Relaxed structures from a DFT study of Si on Hf's site near the interface of orthorhombic Hf0.5Zr0.5O2(100) on amorphous SiO2

They can include metastable forms and reference structures, such as a clean host or a free molecule. Learned potentials proposed many of the starting structures, and made any amorphous part.

A periodic cell (Hf49O348Si75Zr50, charge +1, net moment 1 μB), relaxed in HSE06:
522
Lattice="11.3553 11.343 0 -11.2586 11.343 0 0 0 25.8547" pbc="T T T"
O -1.605 7.99 0.042
O -1.569 19.32 0.014
O 2.897 6.005 0.11
O -0.098 10.26 0.07
O -0.062 21.578 0.07
O -6.339 7.647 0.229
O 4.953 7.669 0.232
O -4.517 12.413 0.173
O 6.797 12.428 0.182
O 2.942 17.339 0.158
O 0.371 6.808 0.319
O -4.024 8.848 0.258
O 7.269 8.856 0.263
O -8.854 10.904 0.348
O -1.947 13.221 0.269
O 9.369 13.241 0.293
O 0.4 18.123 0.302
O 2.459 10.924 0.377
O -6.328 15.515 0.377
O 4.961 15.48 0.405
Zr -2.147 15.463 0.93
Hf 1.135 16.312 0.937
Zr -2.171 4.134 0.959
Hf 1.134 5.031 0.973
Hf -7.759 9.239 0.988
Zr -8.879 13.151 0.95
Zr 2.467 13.185 0.956
Hf 3.561 9.299 1.056
Zr -0.016 8.606 1.232
Zr 0.021 19.909 1.219
Zr 4.65 5.864 1.279
Zr -4.453 10.693 1.268
Zr 6.817 10.7 1.276
Hf -5.349 14.14 1.326
Zr 4.705 17.179 1.301
Hf -3.074 7.402 1.418
Hf 10.489 11.928 1.436
Hf -0.78 11.958 1.431
Hf 5.969 14.132 1.368
Hf -3.036 18.736 1.396
O -2.519 10.772 1.773
O 8.77 10.75 1.756
O -7.046 13.002 1.808
O 4.295 12.966 1.787
O -0.347 15.063 1.832
O -0.36 3.731 1.851
O -4.712 6.219 1.882
O 1.865 8.465 1.899
O -4.677 17.575 1.862
O 1.907 19.815 1.873
O -3.606 14.677 2.346
O -5.99 10.095 2.387
O 5.31 10.074 2.402
O 7.74 14.679 2.44
O 2.068 14.77 2.441
O 0.895 1.077 2.462
O 2.037 3.336 2.529
O 0.984 12.445 2.454
O -2.413 5.62 2.6
O 3.095 5.587 2.551
O -1.416 7.958 2.59
O -2.367 16.948 2.581
O -1.373 19.268 2.569
O -7.154 7.949 2.663
O 4.148 7.888 2.673
O -0.294 10.252 2.706
O -4.789 12.37 2.748
O 3.268 16.947 2.663
O -0.26 21.561 2.703
O 6.517 12.363 2.753
O 0.686 6.181 2.942
O 0.756 17.531 2.924
O -3.826 8.722 2.967
O 7.479 8.681 2.975
O -8.331 10.797 3.003
O 3.01 10.751 3.026
O -6.007 15.448 2.978
O 5.347 15.408 2.999
O -1.527 1.643 3.103
O -1.455 13.008 3.091
Zr -6.671 11.759 3.493
Zr 0.206 2.852 3.619
Zr 2.405 7.349 3.63
Zr 4.627 11.854 3.615
Zr 0.312 14.226 3.623
Zr -4.178 16.472 3.648
Zr 2.47 18.678 3.61
Zr -4.252 5.13 3.659
Zr 9.238 9.681 3.732
Zr -2.067 9.733 3.752
Hf 3.387 4.136 3.923
Hf -1.015 6.326 4.035
Hf -5.645 8.607 3.991
Hf 5.644 8.577 3.968
Hf -10.096 10.87 3.983
Hf 1.253 10.906 3.983
Hf -3.264 13.193 3.99
Hf 7.977 13.165 4.026
Hf 3.483 15.439 4.023
Hf -0.952 17.633 4.035
O -0.946 4.269 4.542
O 5.805 6.507 4.506
O -5.462 6.565 4.482
O 1.264 8.815 4.505
O 3.573 13.347 4.463
O -0.853 15.621 4.532
O 1.333 20.168 4.515
O 8.121 11.118 4.551
O -3.258 11.152 4.565
O -7.437 13.415 4.633
O -3.743 14.948 4.884
O 0.499 1.284 5.036
O 5.064 10.338 5.019
O -6.213 10.42 5.025
O 0.572 12.646 5.023
O 2.833 5.767 5.088
O -1.73 8.114 5.072
O 7.346 14.918 5.062
O 2.811 17.182 5.116
O -1.676 19.454 5.069
O 1.723 3.498 5.232
O -2.831 5.844 5.231
O 1.756 14.906 5.234
O -2.782 17.206 5.231
O -7.339 8.117 5.276
O 3.951 8.066 5.279
O -0.588 10.395 5.268
O 6.244 12.642 5.348
O -0.536 21.726 5.283
O -5.088 12.84 5.426
O 0.24 6.548 5.697
O 6.963 8.822 5.663
O -4.336 8.862 5.69
O 2.49 11.099 5.707
O -8.806 11.156 5.67
O 9.216 13.393 5.747
O -6.46 15.424 5.735
O 4.748 15.629 5.71
O 0.264 17.917 5.712
O -2.075 13.351 5.761
Si -6.312 13.818 5.843
Zr -2.226 4.103 6.311
Zr 4.612 6.349 6.318
Zr 0.071 8.654 6.276
Zr 6.829 10.884 6.286
Zr 2.36 13.156 6.285
Zr -2.249 15.394 6.336
Zr 4.614 17.705 6.293
Zr 0.125 19.983 6.287
Zr -4.429 10.965 6.371
Zr -9.137 13.098 6.355
Hf 1.344 5.119 6.647
Hf -3.198 7.46 6.609
Hf -7.663 9.712 6.61
Hf 3.642 9.678 6.609
Hf -0.876 11.99 6.624
Hf 10.315 11.952 6.618
Hf -3.118 18.782 6.6
Hf 5.891 14.231 6.673
Hf 1.387 16.478 6.654
O -4.887 6.271 7.12
O 1.925 8.555 7.127
O -7.112 13.205 7.123
O -4.834 17.578 7.145
O -0.374 3.989 7.165
O -2.592 10.804 7.162
O 8.644 10.841 7.195
O 4.177 13.105 7.194
O -0.335 15.334 7.171
O 1.968 19.997 7.162
O 0.718 1.127 7.597
O -1.402 7.958 7.646
O 5.395 10.23 7.643
O -5.938 10.25 7.636
O 0.903 12.477 7.589
O -1.355 19.332 7.649
O 3.151 5.592 7.669
O 7.658 14.794 7.721
O 3.182 17.027 7.681
O -2.542 5.705 7.849
O -0.247 10.217 7.823
O -2.467 17.107 7.837
O -0.251 21.575 7.85
O 1.925 3.344 7.944
O 4.275 7.949 7.855
O -7.051 8.011 7.872
O -3.477 14.829 7.912
O 2.027 14.759 7.941
O 6.553 12.512 7.994
O -4.647 12.335 8.065
O 0.765 6.247 8.332
O -3.784 8.608 8.333
O 7.526 8.591 8.323
O -8.258 10.977 8.307
O 0.813 17.651 8.327
O -1.584 1.777 8.419
O 3.078 10.812 8.367
O -1.45 13.048 8.435
O 5.286 15.33 8.418
O -6.019 15.362 8.799
Zr -4.376 5.237 8.919
Zr 2.489 7.439 8.871
Zr 9.218 9.741 8.915
Zr -2.061 9.766 8.901
Zr 0.211 14.239 8.944
Zr -4.226 16.566 8.939
Zr 2.554 18.783 8.885
Zr 0.092 2.881 8.975
Zr -6.445 12.024 8.971
Zr 4.78 11.98 8.969
Hf -1.102 6.441 9.186
Hf -10.08 10.812 9.156
Hf 1.232 10.84 9.151
Hf -1.028 17.782 9.188
Hf -5.604 8.725 9.292
Hf 5.72 8.704 9.292
Hf -3.333 13.313 9.328
Hf 3.279 4.038 9.376
Hf 7.945 13.285 9.376
Hf 3.464 15.389 9.358
O 1.223 8.766 9.649
O -5.602 6.635 9.685
O 5.751 6.654 9.716
O 1.274 20.127 9.668
O -1.009 4.379 9.827
O -0.918 15.727 9.837
O -2.944 11.277 10.031
O 8.31 11.301 9.994
O -7.741 13.319 9.983
O 3.595 13.324 9.991
O 0.651 1.224 10.084
O 0.721 12.58 10.091
O -1.706 8.182 10.235
O -6.133 10.505 10.224
O 5.185 10.477 10.242
O -1.646 19.513 10.242
O 2.716 5.852 10.26
O 2.787 17.19 10.253
O -2.891 5.995 10.403
O -0.551 10.392 10.361
O 7.347 15.071 10.42
O -2.813 17.329 10.408
O -0.537 21.735 10.383
O 3.892 8.221 10.529
O -3.952 15.085 10.508
O 1.584 3.565 10.641
O -7.406 8.225 10.55
O -5.05 12.82 10.635
O 6.241 12.813 10.648
O 1.674 14.903 10.636
O 7.041 8.978 10.943
O 0.002 6.574 11.009
O -4.298 8.98 10.951
O -6.59 15.643 10.98
O 0.075 17.922 11.017
O -2.13 2.239 11.134
O -9.032 10.849 11.115
O 2.284 10.859 11.112
O -2.068 13.583 11.132
O 4.714 15.67 11.05
Zr 4.473 6.453 11.417
Zr 4.506 17.767 11.45
Zr -2.277 4.302 11.508
Zr 0.132 8.687 11.45
Zr -9.075 12.885 11.51
Zr 2.226 12.912 11.515
Zr -2.193 15.635 11.516
Zr 0.181 20.026 11.465
Zr -4.548 10.982 11.685
Zr 6.737 10.978 11.696
Hf -1.298 11.767 11.651
Hf 10.021 11.768 11.678
Hf -3.075 7.582 11.839
Hf -3.022 18.914 11.847
Hf 1.22 5.3 11.875
Hf 1.286 16.622 11.861
Hf -5.306 14.401 12.121
Hf 5.945 14.409 12.127
O -4.925 6.407 12.155
O 6.382 6.374 12.167
O 1.823 8.259 12.284
Hf -7.95 9.514 12.335
Hf 3.349 9.53 12.322
O 1.871 19.603 12.299
O -0.448 4.018 12.526
O -0.377 15.351 12.525
O 0.274 1.507 12.584
O -2.86 11.165 12.628
O 8.447 11.152 12.612
O 0.321 12.838 12.585
O 3.017 5.84 12.813
O 3.059 17.178 12.835
O -1.413 8.199 12.88
O -0.355 10.344 12.932
O -1.368 19.55 12.889
O -2.534 5.831 12.993
O -7.795 12.345 12.971
O 3.516 12.346 12.966
O -2.482 17.167 13.004
O -0.301 21.697 12.957
O -6.133 10.418 13.078
O 5.167 10.412 13.087
O -5.178 12.637 13.141
O 6.126 12.631 13.147
O -6.688 7.77 13.18
O 4.626 7.768 13.156
O 7.5 15.182 13.228
O 1.887 3.304 13.268
O 1.945 14.624 13.277
O -3.787 15.16 13.275
Si 0.279 2.884 13.407
Si 0.334 14.213 13.409
O -4.016 8.313 13.529
O 7.285 8.3 13.525
O -6.742 14.812 13.504
Si 6.106 7.249 13.571
Si -5.199 7.268 13.57
O 4.575 14.779 13.58
O 0.82 5.884 13.783
Si -6.468 11.867 13.784
Si 4.834 11.867 13.789
O 0.855 17.212 13.775
Si -0.973 9.297 14.019
Si -0.925 20.641 14.033
Si -3.498 5.183 14.15
O -8.593 9.874 14.192
O 2.704 9.887 14.178
Si -3.441 16.519 14.168
Si 2.303 6.157 14.314
Si 2.327 17.482 14.328
Si 3.171 3.541 14.361
Si 3.209 14.862 14.394
O -4.822 6.051 14.613
O -4.771 17.388 14.625
O 0.31 8.744 14.811
O 0.358 20.083 14.821
O -0.272 2.668 14.858
O -0.226 14.016 14.857
O -2.105 9.604 15.13
O 9.203 9.605 15.144
O 2.924 4.919 15.156
O 2.549 7.474 15.188
Si 1.875 8.954 15.185
O 2.939 16.243 15.175
O 2.583 18.798 15.2
Si 1.925 20.284 15.193
O -6.5 12.028 15.408
O 4.799 12.016 15.414
O -2.618 5.002 15.486
O -8.371 13.728 15.457
O 2.911 13.704 15.485
O -2.567 16.356 15.509
O -10.896 11.639 15.994
O 0.396 11.637 15.977
Si -0.249 1.768 16.198
Si -0.202 13.113 16.193
Si -7.151 13.191 16.366
Si 4.146 13.172 16.377
O -1.788 7.359 16.453
O -6.181 14.495 16.537
O 5.107 14.485 16.541
O -1.736 18.708 16.48
Si -2.095 8.946 16.627
O -1.753 12.934 16.594
O 9.556 12.922 16.601
Si -2.04 20.296 16.644
Si -1.902 5.776 16.73
O 1.78 9.566 16.701
O 1.836 20.898 16.708
Si -1.849 17.124 16.752
O -0.509 5.016 17.056
Si 0.537 10.503 17.15
O -0.455 16.363 17.067
Si 0.602 21.842 17.161
O 0.541 2.643 17.303
O 0.593 13.984 17.295
O 7.54 14.402 17.335
O -3.518 9.143 17.425
O 7.795 9.16 17.437
O -0.86 9.686 17.389
O -3.761 14.402 17.363
O -0.801 21.034 17.401
Si -5.221 14.918 17.769
Si 6.081 14.912 17.758
O 3.717 12.736 17.882
O -7.601 12.764 17.869
Si -2.547 13.502 17.874
Si 8.748 13.504 17.868
Si -0.227 3.813 18.118
O -2.686 5.57 18.108
Si -0.168 15.152 18.118
O 6.135 16.488 18.149
O -2.627 16.911 18.134
O -5.165 16.494 18.159
O -10.443 11.329 18.518
O 0.822 11.354 18.501
O -1.571 3.093 18.702
O -3.129 12.252 18.694
O 8.148 12.273 18.704
O -1.507 14.429 18.71
Si -4.225 8.906 18.894
Si 7.081 8.917 18.901
Si -3.982 5.801 19.003
Si -3.93 17.151 19.018
O -5.722 14.09 19.06
O 5.599 14.083 19.055
O -5.835 9.062 19.187
O 5.468 9.066 19.185
O 0.657 4.323 19.342
O -4.006 7.37 19.292
O 7.307 7.381 19.294
Si -7.034 13.196 19.346
Si 4.291 13.186 19.349
O 0.727 15.662 19.333
O 1.288 6.882 19.685
O 1.33 18.233 19.687
O -3.5 9.934 19.908
O 7.794 9.95 19.918
O 0.593 9.361 20.012
Si 0.322 10.934 19.979
Si -2.796 11.378 20.002
Si 8.508 11.39 20.001
Si 0.374 22.282 19.991
O 10.077 11.213 20.119
O -6.6 11.872 20.136
O 4.741 11.874 20.149
O 0.632 20.711 20.083
O -1.228 11.205 20.172
O -3.848 5.047 20.418
Si 1.152 5.427 20.378
O -8.206 8.698 20.412
O 3.099 8.693 20.423
O -7.979 14.006 20.402
O 3.336 14.001 20.39
O -3.811 16.405 20.438
Si 1.216 16.768 20.367
Si 1.557 8.222 20.555
Si -6.605 8.789 20.609
Si 4.702 8.789 20.609
Si 1.613 19.561 20.572
O 2.612 5.085 20.944
O 2.682 16.435 20.921
O 1.071 11.74 21.142
O -10.27 11.781 21.154
O -6.193 15.693 21.25
O 5.126 15.689 21.235
O 5.235 7.45 21.35
O -3.297 12.207 21.266
O 8.05 12.207 21.291
Si 3.551 3.898 21.449
O -6.09 7.447 21.359
Si 3.61 15.24 21.432
O 0.167 5.535 21.664
O -6.249 9.938 21.697
O 5.06 9.932 21.703
Si -6.593 11.504 21.716
Si 4.737 11.501 21.727
Si 6.636 15.944 21.696
Si -4.683 15.95 21.713
O 0.235 16.855 21.658
O 1.035 7.961 22.072
O 1.137 19.265 22.097
O -4.039 14.587 22.269
O 7.278 14.586 22.262
O -8.008 11.749 22.401
O 3.322 11.761 22.402
Si -4.035 12.991 22.428
Si 7.296 12.993 22.441
O -5.532 12.403 22.537
Si -9.579 11.981 22.582
Si 1.746 11.97 22.573
O 5.806 12.386 22.551
O -4.783 5.758 22.83
Si 0.44 6.644 22.82
O -4.753 17.106 22.85
Si 0.512 17.95 22.824
Si -5.815 7.006 22.891
Si 5.49 7.027 22.891
O 3.338 3.662 23.047
O 3.393 14.997 23.025
O 1.38 2.107 23.198
O 1.429 13.444 23.165
O 4.102 6.71 23.636
O -0.903 6.785 23.701
O -10.101 10.896 23.68
O 1.233 10.898 23.687
O 4.168 17.995 23.653
O -0.843 18.113 23.682
O 1.619 6.25 23.835
O -5.109 8.199 23.754
O 6.197 8.217 23.758
O -3.188 12.708 23.783
O 8.139 12.746 23.805
O 1.676 17.527 23.849
Si 2.539 14.177 24.132
Si 2.492 2.843 24.16
Si 2.838 6.965 24.638
Si 2.895 18.246 24.646
O -7.953 13.083 24.998
O 3.348 13.08 24.979
O 2.736 19.782 25.132
O 2.681 8.483 25.167
Si -1.097 6.457 25.29
Si -5.399 8.67 25.25
Si 5.895 8.688 25.253
Si -10.181 11.068 25.266
Si 1.151 11.089 25.271
Si -3.324 13.241 25.273
Si 7.989 13.263 25.299
Si -1.062 17.785 25.267
O 1.864 3.564 25.541
O 1.909 14.916 25.49
O -0.574 16.143 25.519
O -0.599 4.825 25.559
O -6.076 10.092 25.628
O 5.225 10.113 25.637
O -3.808 14.744 25.603
O 7.512 14.764 25.664
O 0.577 1.191 25.79
O -2.645 5.907 25.844
O 0.646 12.556 25.788
O -2.612 17.239 25.821
